MACE-MPA-0+D3(BJ) (machine-learned potential) predicts that In2GaAs3 [I-4m2] has an atomic volume of 27 Å^3/atom.